Computed values

| Compound | Space group | System | Theory | Remark | Result |
|---|---|---|---|---|---|
| aqueous cleavage of the Si-Si bond of SiF-Si under the dimer of a nine-atom cage cut from Si(100) and capped with H (a cluster model of silicon) by HF | - | 3 further explicit waters, etchant at 1 mol/L, associative path | ωB97M-V/SMD//B3LYP-D4 | this method missed its lab check | free energy of the pre-reaction complex with respect to the isolated reactants at 25 °C 31.5 kJ/mol; ΔG_TS1 referenced to the separate reactants (Si–F bond making and H transfer, T = 25 °C) 52.4 kJ/mol; Gibbs free energy change for forming the intermediate adduct from the separated reactants at 25 °C 47.3 kJ/mol; ΔG(TS2) vs. separated reactants (Si-Si breaks, H transfer, 25 °C) 81.8 kJ/mol; ΔG_PC relative to isolated reactants (T = 25 °C) -76.9 kJ/mol |
| gaseous MoCl4Br⁻ | - | triplet, anion of: bromotetrachloromolybdenum | PBE0-D3(BJ)//ωB97X-D3(BJ) | the singlet is spin-contaminated, so the true gap is probably about twice this | ΔE(triplet → singlet) excluding zero-point energy 0.35 eV |
| amorphous InGaZnO4 generated with a cooling rate of 3 K/ps | - | O atom (bonded to 1 In, 1 Ga and 2 Zn; 3.69 Å from the defect) at interstitial H (charge -1; as H on metal; nearest metals Zn at 1.8 Å, In at 2.0 Å, Zn at 2.1 Å, Ga at 3.1 Å and Ga at 3.4 Å) | r2SCAN | such values missed their lab check; a learned potential made the glass; usually not the lowest form at this charge; includes a lasting rearrangement of the glass | oxygen-17 quadrupolar coupling C_Q -2.29 MHz; η_Q 0.80 |
| wurtzite AlN with compensating vacancies on 2.08% of the cation sites and compensating vacancies on 2.08% of the N sites | - | stress-free, Al47N47 cell, uniform polarization reversal through the layered hexagonal structure | LDA | the same calculation in r2SCAN+rVV10 missed its lab check; real films switch at far lower fields | homogeneous-switching coercive field from the path's steepest slope, forward 24.3 MV/cm; intrinsic coercive field from the maximum slope of the switching path, backward 24.4 MV/cm |
| the reaction CH2C* → CHC* + H* on Al-terminated Al3Ti(110) | - | - | r²SCAN+rVV10//rev-vdW-DF2 | not checked against measurements | ΔE_rxn (species adsorbed separately) 0.50 eV |
| Si3N4 | P63/m, no. 176 | β-Si3N4-type structure, in compression along [0001], other stresses relaxed | HSE06 on r²SCAN geometries | past the first instability in r2SCAN; on a coarse k-mesh that may miss the band edges | band gap at the r2SCAN maximum stress 0.00 eV |
| elementary step CH3CHNC(CH3)NC(CH2)CH3* → CH3C(CH2)NC(CH3)NCCH3* + H* on the Ni-terminated (100) surface of δ-Ni2Si (axes b < a < c) | - | - | harmonic transition-state theory on RPBE//rev-vdW-DF2 | - | log10 of the forward rate constant in s⁻¹ at 200 °C 4.9; log10 of the forward rate constant in s⁻¹ at 300 °C 6.5; log10 of the forward rate constant in s⁻¹ at 400 °C 7.6; base-10 logarithm of the per-site reverse rate constant in s⁻¹ at 300 °C and unit coverages 7.5; log₁₀ of the surface reaction probability per collision from the gas phase at 300 °C -6.6 |
| amorphous Al2O3 with 7.2 OH per nm² | - | reaction O-H* + MoCl5 → O-MoCl4* + HCl at a full inhibitor layer of acetylacetone (enol) (bound by Hacac + OH* → C5H7O2* + H2O; 3.6 per nm²), less one molecule per cell,, 1.11 nm² cell, gas at 10 Pa | transition-state theory on r²SCAN+rVV10 | not checked against measurements; a product has no bond to the surface, and might desorb; a surface atom is drawn up, over an unknown barrier; from a constrained structure, not a true saddle; one patch of a glass that a learned potential made; the slab has a lower form; the top may be a constrained point on the way into the layer; with estimated vibrations | log10 of the reverse rate constant in s⁻¹ at 400 °C 0.4 |
| (2×1)-reconstructed Si(100) surface with one Si–OH and one Si–H per dimer, all Si–OH on the same side of the row | - | C atom (in CHF2; bonded to H and 2 F, and to O of the surface) of reacted CF2 (turned into CHF2 (with H from the slab, on O)), coverage 0.85 per nm² | r²SCAN ΔSCF on r²SCAN+rVV10 geometries | not checked against measurements; other products may be lower; less sure, as electrons probably drifted into a level that the hole pulls down | XPS chemical shift of C 1s vs. C bonded to 2 F in CF2(g) -2.81 eV; final-state contribution to the C 1s core-level shift relative to C bonded to 2 F in gas-phase CF2 -2.79 eV |
| CH3NHCH2 adsorbate on Ni(111) | - | - | rev-vdW-DF2 | - | d(C_ads–Ni_surf), shortest 2.04 angstrom; d(N_ads–Ni_surf), shortest 1.97 angstrom; max. C-H bond length (adsorbate) 1.12 angstrom; max. C-N bond length (adsorbate) 1.48 angstrom; intra-adsorbate N–H bond length 1.03 angstrom |
| N at the Σ7 (321)/[-111] symmetric tilt GB in bcc Mo | - | one solute atom per 0.93 nm² | r2SCAN | this method missed its lab check | ΔE_seg for the lowest-energy segregation site, bulk Mo interstitial reference (negative = attractive) -1.74 eV |
| first intermediate for Si-Sn bond breaking with aqueous OH⁻ as the etching species (SiGeSn represented by the Si(OH)3-SnH3 cluster) | - | 3 further explicit waters, etchant at 1 mol/L, associative path; at this point: adduct | ωB97M-V/SMD//B3LYP-D4 | - | Wiberg bond index of the Si–Sn bond to the leaving group 0.79; IAO-derived charge of the silicon center 1.53 e; intrinsic atomic orbital (IAO) charge of the departing tin 0.29 e |